Calculated properties

We ran r²SCAN on Ba₂ZnAmO₆ in Fm-3m, cubic and found that its closest Am–O contact distance is 2.07 Å, its closest Zn–O contact distance is 2.11 Å and its closest Ba–O contact distance is 2.95 Å.